{"compound": "orthorhombic Li4CuCl5", "space_group": "Cmmm, orthorhombic", "method": "r2SCAN+rVV10", "splitting between the top two valence bands at the VBM [eV]": 0.00, "minimum CB to CB+1 separation ΔE_min around the CBM [eV]": 1.03, "minimum splitting between the top two valence bands near the VBM [eV]": 0.00, "energy of the lowest opposite-spin conduction state above the conduction band minimum [eV]": 0.00, "abs(Ev↑ − Ev↓) [eV]": 0.00}
{"compound": "monoclinic TlNbOBr4", "space_group": "C2, monoclinic", "method": "r2SCAN+rVV10", "splitting between the top two valence bands at the VBM [eV]": 0.73, "minimum CB to CB+1 separation ΔE_min around the CBM [eV]": 2.04, "minimum splitting between the top two valence bands near the VBM [eV]": 0.63, "average in-plane electron effective mass [m₀]": 0.70}
{"compound": "β-zirconium diiodide", "method": "DFT (r2SCAN)", "splitting between the top two valence bands at the VBM [eV]": 0.46, "minimum CB to CB+1 separation ΔE_min around the CBM [eV]": 0.00, "minimum splitting between the top two valence bands near the VBM [eV]": 0.21, "mean m* of the heavier charge carrier (r²SCAN) [m₀]": 1.00, "r2SCAN contrast between electron and hole directions": 12.2}
{"compound": "rhombohedral magnesium indium selenide", "space_group": "R-3m, rhombohedral", "method": "DFT (r2SCAN)", "splitting between the top two valence bands at the VBM [eV]": 0.28, "minimum CB to CB+1 separation ΔE_min around the CBM [eV]": 0.92, "minimum splitting between the top two valence bands near the VBM [eV]": 0.00, "energy of the lowest opposite-spin conduction state above the conduction band minimum [eV]": 0.00, "abs(Ev↑ − Ev↓) [eV]": 0.00, "max(⟨me*⟩, ⟨mh*⟩) [m₀]": 2.53}
{"compound": "orthorhombic CsCuCl2", "space_group": "Cmcm, orthorhombic", "method": "r2SCAN+rVV10", "splitting between the top two valence bands at the VBM [eV]": 0.11, "minimum CB to CB+1 separation ΔE_min around the CBM [eV]": 1.21, "minimum splitting between the top two valence bands near the VBM [eV]": 0.02, "energy of the lowest opposite-spin conduction state above the conduction band minimum [eV]": 0.00, "abs(Ev↑ − Ev↓) [eV]": 0.00}
{"compound": "tetragonal SrZrN2", "space_group": "P4/nmm, tetragonal", "method": "DFT (r2SCAN)", "splitting between the top two valence bands at the VBM [eV]": 0.00, "minimum CB to CB+1 separation ΔE_min around the CBM [eV]": 0.89, "minimum splitting between the top two valence bands near the VBM [eV]": 0.00, "energy of the lowest opposite-spin conduction state above the conduction band minimum [eV]": 0.00, "abs(Ev↑ − Ev↓) [eV]": 0.00}
{"compound": "tetragonal Mg4ZnO5", "space_group": "I4/mmm, tetragonal", "method": "DFT (r2SCAN)", "splitting between the top two valence bands at the VBM [eV]": 0.72, "minimum CB to CB+1 separation ΔE_min around the CBM [eV]": 2.37, "minimum splitting between the top two valence bands near the VBM [eV]": 0.58}
{"compound": "trigonal Pb3SnS3I2", "space_group": "P3m1, trigonal", "method": "r2SCAN+rVV10", "splitting between the top two valence bands at the VBM [eV]": 0.80, "minimum CB to CB+1 separation ΔE_min around the CBM [eV]": 0.82, "minimum splitting between the top two valence bands near the VBM [eV]": 0.58}
{"compound": "orthorhombic InSCl", "space_group": "Pmmn, orthorhombic", "method": "r2SCAN+rVV10", "splitting between the top two valence bands at the VBM [eV]": 0.96, "minimum CB to CB+1 separation ΔE_min around the CBM [eV]": 0.03, "minimum splitting between the top two valence bands near the VBM [eV]": 0.77, "average in-plane mh* [m₀]": 0.59}
{"compound": "monoclinic mercury(I) perrhenate", "space_group": "P21/c, monoclinic", "method": "r2SCAN+rVV10", "splitting between the top two valence bands at the VBM [eV]": 0.01, "minimum CB to CB+1 separation ΔE_min around the CBM [eV]": 0.00, "minimum splitting between the top two valence bands near the VBM [eV]": 0.00, "energy of the lowest opposite-spin conduction state above the conduction band minimum [eV]": 0.00, "abs(Ev↑ − Ev↓) [eV]": 0.00}
{"compound": "trigonal NaLiZnO2", "space_group": "P3m1, trigonal", "method": "DFT (r2SCAN)", "splitting between the top two valence bands at the VBM [eV]": 0.00, "minimum splitting between the top two valence bands near the VBM [eV]": 0.00, "energy of the lowest opposite-spin conduction state above the conduction band minimum [eV]": 0.00, "abs(Ev↑ − Ev↓) [eV]": 0.00}
{"compound": "monoclinic PbSi2O6", "space_group": "C2, monoclinic", "method": "DFT (r2SCAN)", "splitting between the top two valence bands at the VBM [eV]": 0.32, "minimum splitting between the top two valence bands near the VBM [eV]": 0.13, "energy of the lowest opposite-spin conduction state above the conduction band minimum [eV]": 0.00, "abs(Ev↑ − Ev↓) [eV]": 0.00}